First-principles data

α-Zr (P63/mmc, #194), +3% biaxial strain in the (10-10) plane
functional: PW91+SOC
average DOS within approximately ±0.2 eV of the Fermi level: 1.164 states/eV per atom

NbMoS3Se (P3m1, #156), -1.2% biaxial strain in the (10-10) plane
functional: GFN1-xTB (tight binding)
atomic volume: 17.0 Å³ per atom

rock-salt NbC, -2.4% biaxial strain in the (001) plane, other dimensions held
functional: PBEsol
nearest-neighbor distance averaged over all atoms: 2.168 Å
minimum distance from C to its nearest neighbors: 2.168 Å
maximum distance from C to its first-shell neighbors: 2.221 Å

In3AlSbAs3 (P3m1, #156)
functional: PBE
calculated energy gap: 0.00 eV

ScGa3O6 (Cm, #8), +0.8% biaxial strain in the (001) plane
functional: PBEsol
energy relative to the unstrained structure: 0.794 meV/atom
average of the two in-plane principal stresses (tension taken as positive): 1.504 GPa

ordered Mg0.5Zn0.5I2 (P2/m, #10)
functional: MACE-MPA-0+D3(BJ) (machine-learned potential)
atomic volume: 32.5 Å³ per atom

Sn2ZrTiO6 (Amm2, #38)
functional: rSCAN
m_e*: 0.33 m₀

Fe2CoPd (P4/mmm, #123), -4.5% biaxial strain in the (001) plane
functional: r2SCAN
net magnetization: 2.02 Bohr magnetons per atom

Au4ZrS4 (I-42m)
functional: PBE
atomic volume: 23.3 Å³ per atom

Cd3B2Sn3C2 (P-6m2), +0.8% biaxial strain in the (0001) plane
functional: PBE
strain along the (0001) plane normal: -0.672 %

Ge2V2Te5 (P-3m1, #164), -1.5% biaxial strain in the (0001) plane
functional: rVV10
cell parameter a: 4.062 Å
unit cell dimension c: 16.84 Å
mass density: 6.109 g/cm³
nearest-neighbor distance averaged over all atoms: 2.856 Å
minimum distance from Ge to its nearest neighbors: 2.973 Å
maximum distance from Ge to its first-shell neighbors: 3.009 Å

YVCoCu (Amm2)
functional: PBE
mass density: 6.304 g/cm³
nearest-neighbor distance averaged over all atoms: 2.413 Å
cell parameter a: 4.251 Å
unit-cell edge length b: 3.197 Å
unit cell dimension c: 10.17 Å
avg. NN distance at the Cu site (11 neighbors): 2.769 Å

Na4CaCS (P-6m2, #187)
functional: SevenNet-l3i5 (machine-learned potential)
frequency of the lowest Γ-point optical mode (negative values denote imaginary frequencies): 70.04 cm^-1

Co3Pd (C2/m, #12)
functional: PBEsol
atomic volume: 11.6 Å³ per atom

Hf2SnGeO8 (Immm), at 7.5 GPa
functional: PBE
atomic volume: 11.5 Å³ per atom

L12 FeNi3
functional: SevenNet-0 (machine-learned potential)
formation energy from the elements: -0.04 eV per atom